Computed values

| Compound | Space group | System | Method | Result |
|---|---|---|---|---|
| Ge2Bi3SbTe8 | - | nanosheet | PBEsol | ionization energy 5.09 eV |
| Al3In2CuO8 | Cm, monoclinic | ε_biax = +0.8% in the (001) plane | PBE | lattice constant a 17.24 angstrom; b lattice parameter 3.296 angstrom; lattice parameter c 5.697 angstrom; density ρ 5.178 g/cm³; avg. NN distance rNN 1.908 angstrom; smallest first-neighbour distance of indium 2.135 angstrom |